r²SCAN gives a (10-10)-oriented Cd2MgS3 surface in No. 164 (13.1 Å slab) a surface energy of 1.04 J/m².

PBEsol+DMFT predicts that Fe4Mn in No. 139 has a largest lasting moment of a d shell in the paramagnet of 1.759 μB and a largest instantaneous moment of a d shell of 2.588 μB.